Simulation summary

With HSE06 hybrid DFT, we obtain for a Mg interstitial (Mg(i)) in baddeleyite (ZrO2) (μ_i = μ_i(pure element) for every species) (remark: a lower state may be missing; not checked against measurements) an E_form (E_F at midgap) of -0.89 eV, a most stable charge state with the Fermi level at midgap of 2 e, a defect formation energy at the valence band maximum (q = +2) of -6.16 eV, a defect formation energy at the valence band maximum (q = +1) of -1.41 eV and a defect formation energy at the valence band maximum (q = 0) of 3.38 eV.
Calculations on substitutional Br on the O site (BrO) in β-Ga2O3 [C2/m, no. 12] (Wyckoff letter i, multiplicity 4, first shell of 3 Ga, mean neighbour distance 1.91 Å, atoms exchanged with the pure elements) with rev-vdW-DF2 with HSE06 band edges (remark: not converged with the cell's size; not checked against measurements) yield an E_form (E_F at midgap) of 3.24 eV and a most stable charge state with the Fermi level at midgap of 1 e.
Calculations on substitutional Ce on the B site (CeB) in h-BN [P6_3/mmc, no. 194] (μ_i = μ_i(pure element) for every species) with rev-vdW-DF2 with HSE06 band edges (remark: not converged with the cell's size; not checked against measurements) yield an E_form (E_F at midgap) of 4.21 eV and a most stable charge state with the Fermi level at midgap of 0.00 e.
With r2SCAN with HSE06 band edges, we obtain for a Fe interstitial (Fe(i)) in diamond cubic Si (μ_i = μ_i(pure element) for every species) (remark: a lower state may be missing) an E_form (E_F at midgap) of 1.52 eV and a most stable charge state with the Fermi level at midgap of 0.00 e.
With r2SCAN with HSE06 band edges, we obtain for substitutional In on the Zn site (InZn) in wurtzite ZnO [P6_3mc, no. 186] (μ_i = μ_i(pure element) for every species) (remark: not checked against measurements) an E_form (E_F at midgap) of -0.54 eV and a most stable charge state with the Fermi level at midgap of 1 e.
With r2SCAN with HSE06 band edges, we obtain for a Fe interstitial (Fe(i)) in w-AlN (μ_i = μ_i(pure element) for every species) (remark: a lower state may be missing; not checked against measurements) an E_form (E_F at midgap) of 5.95 eV and a most stable charge state with the Fermi level at midgap of 1 e.
Calculations on a Si interstitial (Si(i)) in cubic CeO2 (μ_i = μ_i(pure element) for every species) with HSE06 hybrid DFT (remark: a lower state may be missing; not checked against measurements) yield an E_form (E_F at midgap) of -4.10 eV, a most stable charge state with the Fermi level at midgap of 4 e, a defect formation energy at the valence band maximum (q = +4) of -11.35 eV and a defect formation energy at the valence band maximum (q = +3) of -8.46 eV.
With rev-vdW-DF2 with HSE06 band edges, we obtain for substitutional Si on the Zr site (SiZr) in ordered Hf0.5Zr0.5O2 [P2_1, no. 4] (ordered alloy, chemical potentials referenced to the elemental phases) (remark: not checked against measurements) an E_form (E_F at midgap) of 4.42 eV and a most stable charge state with the Fermi level at midgap of 0.00 e.
Calculations on substitutional Li on the Sn site (LiSn) in alpha-SnO [P4/nmm, no. 129] (μ_i = μ_i(pure element) for every species) with HSE06 hybrid DFT (remark: an unsure finite-size correction; not checked against measurements) yield an E_form (E_F at midgap) of -1.80 eV, a most stable charge state with the Fermi level at midgap of -1 e and a defect formation energy at the valence band maximum (q = -1) of -1.63 eV.
With HSE06 hybrid DFT, we obtain for substitutional B on the Ga site (BGa) in ZB GaAs (μ_i = μ_i(pure element) for every species) (remark: not checked against measurements) an E_form (E_F at midgap) of 1.71 eV, a most stable charge state with the Fermi level at midgap of 0.00 e and a defect formation energy at the valence band maximum (q = 0) of 1.71 eV.
With rev-vdW-DF2 with HSE06 band edges, we obtain for an Ag interstitial (Ag(i)) in ordered Ge0.25Si0.75 [P-4m2, no. 115] (ordered alloy, chemical potentials referenced to the elemental phases) (remark: a lower state may be missing; not checked against measurements) an E_form (E_F at midgap) of 2.25 eV and a most stable charge state with the Fermi level at midgap of 1 e.
With r2SCAN with HSE06 band edges, we obtain for substitutional Ni on the Si site (NiSi) in zinc blende Ge0.5Si0.5 (μ_i = μ_i(pure element) for every species) (remark: not checked against measurements) an E_form (E_F at midgap) of 1.62 eV and a most stable charge state with the Fermi level at midgap of 0.00 e.
With r2SCAN with HSE06 band edges, we obtain for substitutional In on the Mg site (InMg) in rutile MgF2 (μ_i = μ_i(pure element) for every species) (remark: not checked against measurements) an E_form (E_F at midgap) of 3.95 eV and a most stable charge state with the Fermi level at midgap of 1 e.
Calculations on substitutional Ga on the Ti site (GaTi) in cubic SrTiO3 (μ_i = μ_i(pure element) for every species) with r2SCAN with HSE06 band edges (remark: not checked against measurements) yield an E_form (E_F at midgap) of 5.01 eV and a most stable charge state with the Fermi level at midgap of -1 e.
Calculations on Mn on In's site in zinc-blende InP [F-43m] (with the pure elements as reservoirs) with rev-vdW-DF2 with HSE06 band edges (remark: not checked against measurements) yield an E_form (E_F at midgap) of 0.70 eV and a most stable charge state with the Fermi level at midgap of -1 e.
With HSE06 hybrid DFT, we obtain for Si on As's site in CuAu-ordered GaAlAs2 [P-4m2] (an ordered alloy, with the pure elements as reservoirs) (remark: not checked against measurements) an E_form (E_F at midgap) of 1.58 eV, a most stable charge state with the Fermi level at midgap of -1 e, a defect formation energy at the valence band maximum (q = 0) of 2.31 eV and a defect formation energy at the valence band maximum (q = -1) of 2.50 eV.
With HSE06 hybrid DFT, we obtain for substitutional S on the Se site (SSe) in gamma-InSe [R3m, no. 160] (Wyckoff 3a site with 3 In neighbours, mean distance 2.65 Å, chemical potentials set to the elemental phases) (remark: not checked against measurements) an E_form (E_F at midgap) of -0.03 eV, a most stable charge state with the Fermi level at midgap of 0.00 e and a defect formation energy at the valence band maximum (q = 0) of -0.03 eV.
With HSE06 hybrid DFT, we obtain for substitutional Ru on the In site (RuIn) in c-In2O3 (Wyckoff 8a site with 6 O neighbours, mean distance 2.18 Å, chemical potentials set to the elemental phases) (remark: a hybrid suits this metal reservoir poorly; not checked against measurements) an E_form (E_F at midgap) of 0.88 eV, a most stable charge state with the Fermi level at midgap of 2 e, a defect formation energy at the valence band maximum (q = +3) of -1.73 eV, a defect formation energy at the valence band maximum (q = +2) of -1.73 eV, a defect formation energy at the valence band maximum (q = +1) of -0.40 eV and a defect formation energy at the valence band maximum (q = 0) of 2.00 eV.
Calculations on substitutional H on the O site (HO) in tetragonal GeO2 (μ_i = μ_i(pure element) for every species) with HSE06 hybrid DFT (remark: not checked against measurements) yield an E_form (E_F at midgap) of 3.22 eV, a most stable charge state with the Fermi level at midgap of 1 e and a defect formation energy at the valence band maximum (q = +1) of 1.32 eV.
With rev-vdW-DF2 with HSE06 band edges, we obtain for substitutional Si on the O site (SiO) in B-Ta2O5 (Wyckoff 4e, CN = 2 (Ta), ⟨d⟩ = 1.91 Å, μ = μ(pure element) for each species) (remark: a lower state may be missing; an unsure finite-size correction; not checked against measurements) an E_form (E_F at midgap) of -1.03 eV and a most stable charge state with the Fermi level at midgap of 6 e.
Calculations on interstitial B in In3AlAs4 [P-43m] (an ordered alloy, with the pure elements as reservoirs) with HSE06 hybrid DFT (remark: a lower state may be missing; not checked against measurements) yield an E_form (E_F at midgap) of 3.35 eV, a most stable charge state with the Fermi level at midgap of 1 e, a defect formation energy at the valence band maximum (q = +3) of 2.56 eV and a defect formation energy at the valence band maximum (q = +1) of 2.84 eV.
Calculations on a C interstitial (C(i)) in hafnon (HfSiO4) (growth conditions chosen to minimise the dopant's formation energy, C chemical potential 0 eV referenced to the element) with r2SCAN with HSE06 band edges (remark: a lower state may be missing; not checked against measurements) yield an E_form (E_F at midgap) of 7.06 eV.
With HSE06 hybrid DFT, we obtain for Al on Ge's site in cristobalite-like GeSe2 [I-42d] (with the pure elements as reservoirs) (remark: a lower state may be missing; not checked against measurements) an E_form (E_F at midgap) of -1.46 eV, a most stable charge state with the Fermi level at midgap of -1 e, a defect formation energy at the valence band maximum (q = +1) of -0.83 eV and a defect formation energy at the valence band maximum (q = -1) of -0.22 eV.
With r2SCAN with HSE06 band edges, we obtain for substitutional Mg on the Zn site (MgZn) in ZnInGaO4 [R3m, no. 160] (μ_i = μ_i(pure element) for every species) (remark: not checked against measurements) an E_form (E_F at midgap) of -2.61 eV and a most stable charge state with the Fermi level at midgap of 0.00 e.
With HSE06 hybrid DFT, we obtain for substitutional As on the Zr site (AsZr) in Pb2ZrTiO6 [R3m, no. 160] (μ_i = μ_i(pure element) for every species) (remark: a hybrid suits this metal reservoir poorly; not checked against measurements) an E_form (E_F at midgap) of 7.34 eV, a most stable charge state with the Fermi level at midgap of 1 e, a defect formation energy at the valence band maximum (q = +1) of 5.38 eV and a defect formation energy at the valence band maximum (q = -1) of 9.47 eV.
Calculations on substitutional Fe on the W site (FeW) in 2H-WSe2 [P6_3/mmc, no. 194] (optimal growth conditions for doping, Fe at -0.64 eV and W at -1.46 eV on a chemical-potential scale where the pure elements are 0) with r2SCAN+rVV10 with HSE06 band edges (remark: not checked against measurements) yield an E_form (E_F at midgap) of 1.87 eV.
Calculations on substitutional Sn on the Mg site (SnMg) in MgO [Fm-3m, no. 225] (μ_i = μ_i(pure element) for every species) with rev-vdW-DF2 with HSE06 band edges (remark: an unsure finite-size correction; not checked against measurements) yield an E_form (E_F at midgap) of 4.83 eV and a most stable charge state with the Fermi level at midgap of 2 e.
With rev-vdW-DF2 with HSE06 band edges, we obtain for substitutional vanadium on the Sb site in rhombohedral Sb2Te3 (μ_i = μ_i(pure element) for every species) (remark: an unsure finite-size correction; not checked against measurements) an E_form (E_F at midgap) of -0.17 eV and a most stable charge state with the Fermi level at midgap of -1 e.
With r2SCAN+rVV10 with HSE06 band edges, we obtain for substitutional Sb on the Se site (SbSe) in orthorhombic GeSe (μ_i = μ_i(pure element) for every species) (remark: not checked against measurements) an E_form (E_F at midgap) of 1.33 eV and a most stable charge state with the Fermi level at midgap of -1 e.
With r2SCAN+rVV10 with HSE06 band edges, we obtain for substitutional Ge on the Se site (GeSe) in monoclinic As2Se3 (Wyckoff 4e, CN = 2 (As), ⟨d⟩ = 2.43 Å, μ = μ(pure element) for each species) (remark: not checked against measurements) an E_form (E_F at midgap) of 1.65 eV and a most stable charge state with the Fermi level at midgap of 0.00 e.
Calculations on substitutional Ti on the Mo site (TiMo) in 2H-MoSe2 (μ_i = μ_i(pure element) for every species) with HSE06 hybrid DFT (remark: a hybrid suits this metal reservoir poorly; not checked against measurements) yield an E_form (E_F at midgap) of -0.92 eV, a most stable charge state with the Fermi level at midgap of -1 e, a defect formation energy at the valence band maximum (q = -1) of -0.21 eV and a defect formation energy at the valence band maximum (q = -2) of 0.53 eV.
With r2SCAN+rVV10 with HSE06 band edges, we obtain for a P interstitial (P(i)) in 2H-MoTe2 [P6_3/mmc, no. 194] (μ_i = μ_i(pure element) for every species) (remark: a lower state may be missing; not checked against measurements) an E_form (E_F at midgap) of 0.95 eV and a most stable charge state with the Fermi level at midgap of 1 e.